Computed values

With r2SCAN+rVV10, harmonic, we obtain for Pa3Au4Zn2 (C2/m) a lowest phonon frequency at cell-doubling wave vectors from r2SCAN (negative values denote imaginary modes) of 31 1/cm, a highest zone-centre mode frequency from r²SCAN, neglecting LO–TO splitting of 199 1/cm, a frequency of the lowest-lying optic mode at the Brillouin-zone centre (r²SCAN, imaginary taken as negative) of 42 1/cm, a mean phonon wavenumber at the r²SCAN level of 107 1/cm, a ZPVE (r²SCAN) of 19.8 meV per atom and an upper-to-lower edge frequency ratio of the lowest phonon band gap (r2SCAN, 1 if no gap) of 1.24. Calculations on InSbTe3 (R3m) with r2SCAN+rVV10, harmonic yield a lowest phonon frequency at cell-doubling wave vectors from r2SCAN (negative values denote imaginary modes) of 16 1/cm, a highest zone-centre mode frequency from r²SCAN, neglecting LO–TO splitting of 169 1/cm, a frequency of the lowest-lying optic mode at the Brillouin-zone centre (r²SCAN, imaginary taken as negative) of 37 1/cm, a mean phonon wavenumber at the r²SCAN level of 91 1/cm, a ZPVE (r²SCAN) of 16.9 meV per atom and an upper-to-lower edge frequency ratio of the lowest phonon band gap (r2SCAN, 1 if no gap) of 1. With r2SCAN+rVV10, harmonic, we obtain for CdPt2Sr2 (Immm) a lowest phonon frequency at cell-doubling wave vectors from r2SCAN (negative values denote imaginary modes) of 25 1/cm, a highest zone-centre mode frequency from r²SCAN, neglecting LO–TO splitting of 157 1/cm, a frequency of the lowest-lying optic mode at the Brillouin-zone centre (r²SCAN, imaginary taken as negative) of 78 1/cm, a mean phonon wavenumber at the r²SCAN level of 100 1/cm, a ZPVE (r²SCAN) of 18.5 meV per atom and an ω_upper/ω_lower of the lowest phonon gap (r2SCAN+vdW, 1 for no gap) of 1. Calculations on CuAu-I-type GaSb0.5As0.5 with r2SCAN+rVV10, harmonic yield a lowest phonon frequency at cell-doubling wave vectors from r2SCAN (negative values denote imaginary modes) of 48 1/cm, a highest zone-centre mode frequency from r²SCAN, neglecting LO–TO splitting of 248 1/cm, a frequency of the lowest-lying optic mode at the Brillouin-zone centre (r²SCAN, imaginary taken as negative) of 66 1/cm, a mean phonon wavenumber at the r²SCAN level of 163 1/cm, a ZPVE (r²SCAN) of 30.3 meV per atom and an upper-to-lower edge frequency ratio of the lowest phonon band gap (r2SCAN, 1 if no gap) of 1.